Simulation summary

trigonal SrMn₂Sb₂ (space group P3̄m1, no. 164), (0001) plane strained biaxially by -2% by HSE06 (remark: not the ground state; doubtful: it relaxed to a cell whose proportions differ from the given one's by over 8%) -> mean atomic volume 28.8 Å3/atom
Ti5Cu (space group Cmmm) by r2SCAN+rVV10 -> mean atomic volume 16.0 Å3/atom
monoclinic In₃AlSbP₃ (space group Pm, no. 6) by PET-OMAD-S (machine-learned potential) -> G_Hill 24.93 GPa, E_VRH 65.68 GPa, frequency of the highest optical mode at Γ in the computed cell 383.0 cm⁻¹, isotropic Poisson ratio (VRH) 0.318, calculated Vickers hardness (empirical relation) 3.764 GPa, polycrystalline longitudinal sound velocity 4.463 km s⁻¹
trigonal Ca₂MgS₃ (space group P3̄m1, no. 164) by LDA -> orientationally averaged electronic relative permittivity ε_r,∞ 5.403, directionally averaged long-wavelength refractive index 2.325, optical anisotropy Δn (n_e − n_o) 0.007
cubic NiCu₂Al (space group F4̄3m, no. 216) by r2SCAN -> crystal density 7.578 g/cm³, avg. NN distance r_NN 2.474 angstrom, length of lattice vector a 5.713 angstrom, average distance from the Ni site to its 8 nearest neighbors 2.474 angstrom
rhombohedral HgCd₃STe₃ (space group R3m, no. 160) by rev-vdW-DF2 -> minimum optical phonon frequency ω_min at the Γ point (imaginary modes negative) 13.02 cm⁻¹
trigonal ScAlWO₆ (space group P3̄1c, no. 163) by MACE-MPA-0 (machine-learned potential) -> minimum optical phonon frequency ω_min at the Γ point (imaginary modes negative) 98.77 cm⁻¹
orthorhombic V₂B₃ (space group Cmcm, no. 63), (001) plane strained biaxially by +1% by MACE-MPA-0 (machine-learned potential) (remark: without LO-TO splitting) -> top zone-centre optical mode 910 cm⁻¹
tetragonal Co₃Al (space group I4/mmm, no. 139) by r2SCAN -> total magnetic moment per atom 1.23 μB per atom
tetragonal Zr₂CO (space group P4/mmm, no. 123) by r2SCAN -> N(E) within ~0.4 eV of E_F 0.347 states/eV per atom, frequency of the highest optical mode at Γ in the computed cell 541.3 cm⁻¹
SrIrZn (space group Imma) by PET-OMat-S (machine-learned potential) -> mean atomic volume 20.1 Å3/atom
Pb2In2O5 (space group P4/mmm) by HSE06 -> E_f -1.08 eV atom⁻¹